Computed values

1. FeCo₂Sn₃ (space group Cmmm, No. 65), -1% uniaxial strain along [100]: PBEsol near-Fermi-level density of states (DOS, window half-width ≈ 0.2 eV) 1.037 states/eV per atom, electron spin polarization in an energy window around E_F -61.49 %, largest single-site spin moment (m_max) 1.384 μB, E(ε) − E(0) 1.007 meV per atom, uniaxial stress (+ tensile, − compressive) -1.911 GPa
2. trigonal tellurium, +2.4% uniaxial strain along [1-100], other dimensions held: MACE-MPA-0+D3(BJ) (machine-learned potential) (remark: doubtful: it relaxed to a cell whose proportions differ from the given one's by over 8%) wavenumber of the lowest-lying optical phonon at the Brillouin zone centre (negative if imaginary) 57.07 cm^-1
3. HfSSe (space group C2/m, No. 12), +1.2% shear strain between [010] and [100]: PBE+D3(BJ) calculated band gap E_g 0.36 eV
4. rhombohedral boron nitride: GFN1-xTB (tight binding) Voigt–Reuss–Hill shear modulus 78.97 GPa, Young's modulus E in the Hill approximation 195.9 GPa, elastic stiffness constant C11 838.5 GPa, elastic stiffness constant C12 238.8 GPa, elastic stiffness constant C13 1.16 GPa [expt.: BN (cubic (c-BN), F-43m): shear modulus 405 GPa; BN (hexagonal, P63/mmc): Young's modulus 84 GPa (ceramic, hot-pressed, parallel direction)]